crystal, symmetry, system, functional, remark, result
HfSiO4, I41/amd, "Ti on Hf's site next to interstitial H, charge 0, spin 1/2, about C1 symmetry, nucleus: O with 1 Si at 1.62 Å, 1 Ti at 2.14 Å and 1 Hf at 2.23 Å, 2.14 Å from the atom with the most spin", r²SCAN on HSE06 geometries, "the sign means little, as η is near 1", quadrupole coupling eQVzz/h of ¹⁷O 2.68 MHz
β-gallium sesquioxide, "C2/m, No. 12", "lithium-iron pair (Li_{Ga}–Fe_{Ga}), charge -1, spin 2, on the Ga site with 4 O at a mean 1.84 Å and the Ga site with 6 O at a mean 2.00 Å, about C1 symmetry, nucleus: O with 2 Ga at 1.86 to 1.94 Å and 1 Fe at 1.95 Å, 1.95 Å from the atom with the most spin", r²SCAN on HSE06 geometries, -, quadrupole coupling eQVzz/h of ¹⁷O 4.25 MHz; net spin on the atom (in its Voronoi cell) 0.160 electrons
baddeleyite (zirconium(IV) oxide), -, "titanium-calcium pair (Ti_{Zr}–Ca_{Zr}), charge -1, spin 1/2, about C1 symmetry, nucleus: O with 3 Zr at 2.16 to 2.20 Å and 1 O at 2.17 Å, with the most spin", r²SCAN on HSE06 geometries, this charge is never the stable one, quadrupole coupling eQVzz/h of ¹⁷O -8.36 MHz; net spin on the atom (in its Voronoi cell) 0.554 electrons
hexagonal lanthanum sesquioxide, -, "vacancy-germanium pair (V_{La}–Ge_{La}), charge -1, spin 1/2, about C1 symmetry, nucleus: O with 5 La at 2.59 to 2.88 Å and 3 O at 2.66 to 2.97 Å, with the most spin", r²SCAN on HSE06 geometries, this charge is never the stable one, quadrupole coupling eQVzz/h of ¹⁷O -13.4 MHz; net spin on the atom (in its Voronoi cell) 0.769 electrons
wurtzite ZnO, P63mc, "Pd on Zn's site, charge +2, spin 1, about C3v symmetry, nucleus: O with 4 Zn at 1.94 to 1.98 Å, 4.97 Å from the atom with the most spin, mean of 6 alike", r²SCAN on HSE06 geometries, -, quadrupole coupling eQVzz/h of ¹⁷O -0.42 MHz; net spin on the atom (in its Voronoi cell) 0.017 electrons
magnesium monoxide, "Fm-3m, No. 225", "hydrogen-nitrogen pair (H_{i}–N_{O}), charge -1, spin 1/2, about Cs symmetry, nucleus: O with 1 H at 1.91 Å and 6 Mg at 2.02 to 2.26 Å, 1.91 Å from the atom with the most spin, mean of 2 alike", hybrid DFT (HSE06), "this charge is never the stable one; the sign means little, as η is near 1", quadrupole coupling eQVzz/h of ¹⁷O 0.66 MHz; field-gradient asymmetry η 0.97
quartz-type germanium(IV) oxide, -, "substitutional hafnium impurity at the germanium site (Hf_{Ge}), charge +1, spin 1/2, about C1 symmetry, nucleus: O with 2 Ge at 1.75 Å, 2.91 Å from the atom with the most spin", r²SCAN on HSE06 geometries, -, quadrupole coupling eQVzz/h of ¹⁷O -6.80 MHz; net spin on the atom (in its Voronoi cell) 0.044 electrons
cubic yttrium sesquioxide, "Ia-3, No. 206", "oxygen-zirconium pair (O_{i}–Zr_{Y}), charge 0, spin 1/2, on the Y site with 6 O at a mean 2.28 Å, about C1 symmetry, nucleus: O with 1 Zr at 2.12 Å, 1 O at 2.17 Å and 3 Y at 2.30 to 2.52 Å, part of the defect and with the most spin", r²SCAN on HSE06 geometries, this charge is never the stable one, quadrupole coupling eQVzz/h of ¹⁷O -9.83 MHz; net spin on the atom (in its Voronoi cell) 0.568 electrons
alpha-aluminum(III) oxide, -, "vacancy-gallium pair (V_{O}–Ga_{Al}), charge -1, spin 1/2, about C1 symmetry, nucleus: O with 3 Al at 1.82 to 1.91 Å and 1 Ga at 2.18 Å, 2.18 Å from the atom with the most spin", r²SCAN on HSE06 geometries, -, quadrupole coupling eQVzz/h of ¹⁷O 1.77 MHz; net spin on the atom (in its Voronoi cell) 0.028 electrons
rutile titanium(IV) oxide, -, "substitutional ruthenium impurity at the titanium site (Ru_{Ti}), charge +1, spin 3/2, about D2h symmetry, nucleus: O with 3 Ti at 1.95 to 1.96 Å, 4.09 Å from the atom with the most spin, mean of 8 alike", r²SCAN on HSE06 geometries, -, quadrupole coupling eQVzz/h of ¹⁷O 1.32 MHz; net spin on the atom (in its Voronoi cell) 0.003 electrons
monoclinic HfO2, P21/c, "Ba on Hf's site next to W on Hf's site, charge -1, spin 1/2, about C1 symmetry, nucleus: O with 1 W at 2.11 Å and 3 Hf at 2.20 to 2.30 Å, 2.11 Å from the atom with the most spin", PBEsol on HSE06 geometries, "the sign means little, as η is near 1", quadrupole coupling eQVzz/h of ¹⁷O -1.41 MHz
hafnium zirconate, "Pc, No. 7", "tungsten-silicon pair (W_{Hf}–Si_{Hf}), polar orthorhombic phase, Hf and Zr in alternate (001) planes, charge -1, spin 3/2, about C1 symmetry, nucleus: O with 1 Zr at 2.09 Å, 1 W at 2.13 Å and 1 Hf at 2.14 Å, 2.13 Å from the atom with the most spin", PBEsol on HSE06 geometries, "the sign means little, as η is near 1", quadrupole coupling eQVzz/h of ¹⁷O -1.97 MHz
rutile tin(IV) oxide, -, "substitutional nickel impurity at the tin site (Ni_{Sn}), charge +1, spin 1/2, about C2v symmetry, nucleus: O with 1 Ni at 1.85 Å and 2 Sn at 2.11 Å, 3.78 Å from the atom with the most spin", PBEsol on HSE06 geometries, "the sign means little, as η is near 1", quadrupole coupling eQVzz/h of ¹⁷O 7.23 MHz
ZrSiO4, I41/amd, "La on Zr's site, charge +1, spin 1, about C1 symmetry, nucleus: O with 1 Si at 1.66 Å and 2 Zr at 2.23 to 2.29 Å, 5.67 Å from the atom with the most spin", DD-PBE0 on HSE06 geometries, "the defect's images may have set the spin's place; the sign means little, as η is near 1", quadrupole coupling eQVzz/h of ¹⁷O -4.55 MHz
tetragonal strontium titanium trioxide, "I4/mcm, No. 140", "substitutional osmium impurity at the titanium site (Os_{Ti}), charge -1, spin 1/2, about C4h symmetry, nucleus: O with 1 Ti at 1.85 Å, 1 Os at 2.02 Å and 4 Sr at 2.77 to 2.80 Å, 2.02 Å from the atom with the most spin, mean of 2 alike", r²SCAN on HSE06 geometries, some of the distortion may be the host's own, quadrupole coupling eQVzz/h of ¹⁷O -2.95 MHz; net spin on the atom (in its Voronoi cell) 0.009 electrons
cubic diindium trioxide, -, "fluorine-zinc pair (F_{i}–Zn_{In}), charge -1, spin 1/2, on the In site with 6 O at a mean 2.18 Å, about C1 symmetry, nucleus: O with 1 Zn at 2.01 Å and 2 In at 2.20 to 2.27 Å, with the most spin", r²SCAN on HSE06 geometries, -, quadrupole coupling eQVzz/h of ¹⁷O -12.3 MHz; net spin on the atom (in its Voronoi cell) 0.807 electrons